Computed values

With CCSD(T)//ωB97X-D3(BJ), we obtain for gas-phase dissociative attachment (e + Al(SiCl3)Cl2 → SiCl3⁻ + AlCl2) (remark: not checked against measurements) a thermochemical threshold Eth(0 K) of 0.14 eV.